Simulation summary

DFT (r2SCAN) run on cubic ordered Ga0.75Al0.25P (space group P-43m, cubic), Ti on the Al site, alloy with an ordered atomic arrangement finished: distance from the Ti atom to its nearest neighbour, P (charge 0) = 2.43 Å, displacement of the Ti atom from the lattice site (charge 0) = 0.01 Å, distance from the Ti atom to its nearest neighbour, P (charge -1) = 2.44 Å, displacement of the Ti atom from the lattice site (charge -1) = 0.00 Å